First-principles data

PBEsol on HSE06 geometries predicts that a silicon–scandium defect pair (Si_{Hf}–Sc_{Hf}) in o-hafnium(IV) oxide [Pca2_1, #29] (charge 0, spin 1/2, about C1 symmetry, nucleus: Hf with 7 O at 2.01 to 2.65 Å, 2.65 Å from the atom with the most spin, mean of 2 alike) (remark: a lower, rearranged state exists; the electron may be partly the host's own; the isotropic part lacks core polarization) has an isotropic hyperfine coupling constant of ¹⁷⁷Hf of -6.64 MHz and an axial part (A∥ − A_iso)/2 of the ¹⁷⁷Hf hyperfine tensor of 0.17 MHz.